Simulation summary

## AlPd5Nb (space group P4/mmm)
DFT-r2SCAN results
closest Pd–Al contact distance: 2.50 Å
closest Nb–Pd contact distance: 2.77 Å
first-neighbor distance r(Pd–Pd): 2.77 Å

## Sn2CaO4 (space group Imma)
DFT-r2SCAN results
effective hole mass parallel to b: 0.51 m₀
hole effective mass along [100]: 1.4 m₀
mh* (∥ c): 1.4 m₀

## TiAsS4 (space group P2/m)
r2SCAN+rVV10 results
rigidity modulus: 23.8 GPa
Young's modulus: 59.3 GPa
Poisson coefficient: 0.25
mass density: 3.46 g/cm^3
hydrostatic bulk modulus: 27.7 GPa
Ranganathan–Ostoja-Starzewski anisotropy index: 6.3

## TmNiAl2 (space group Cmcm)
DFT-r2SCAN results
DOS(EF): 0.39 per eV per atom

## Pd9Nb2Zr (space group I4/mmm)
DFT-r2SCAN results
ρλ figure of merit along the worst transport axis: 43.6 ×10⁻¹⁶ Ω m²

## Hf2Fe2CoIrAl2 (space group P-4m2)
DFT-r2SCAN results
mean Bader atomic volume of hafnium: 12.1 Å³
mean Bader atomic volume of iron: 15.5 Å³
mean Bader atomic volume of cobalt: 17.6 Å³
mean Bader atomic volume of iridium: 25.1 Å³
mean Bader atomic volume of aluminum: 6.8 Å³

## KDy(C2O4)(SO4)·H2O (space group P2_1/c)
r2SCAN+rVV10 results
principal EFG component Vzz at the K site: -1.71 ×10²¹ V/m²
quadrupole asymmetry parameter for potassium: 0.28
absolute value of the nuclear quadrupole coupling constant of potassium: 2.49 MHz
highest ν_NQR(K): 1.26 MHz
principal EFG component Vzz at the S site: -1.45 ×10²¹ V/m²
quadrupole asymmetry parameter for sulfur: 0.72

## Zr8O3N (space group C2/m)
DFT-r2SCAN results
ρλ figure of merit along the worst transport axis: 33.3 ×10⁻¹⁶ Ω m²

## Ru4TiSc3 (space group R-3m)
DFT-r2SCAN results
real permittivity ε′ at 633 nm: 10
ε″(633 nm): 16

## GaCu4Ca (space group Cmmm)
DFT-r2SCAN results
DOS(EF): 0.41 per eV per atom

## In3Ag5Mg2 (space group C2/m)
DFT-r2SCAN results
ρλ figure of merit along the worst transport axis: 17.5 ×10⁻¹⁶ Ω m²

## Li3ScB2O6 (space group P2_1/c)
GW (G0W0 from r2SCAN) results
computed E_gap: 8.40 eV